First-principles data

- Ge₂Sb₂Se₂TeS₂ [Cm, monoclinic]: SevenNet-0 (machine-learned potential) (remark: doubtful: the cell and its end members may not have kept one structure) E_mix (ref. Ge₂Sb₂Se₂Te₃ and Ge₂Sb₂Se₂S₃, both Cm) 6.279 meV atom⁻¹